DFT results

r2SCAN predicts that the (10-11) surface of CaMg2P2 [P-3m1] has a surface formation energy of 0.67 J m⁻².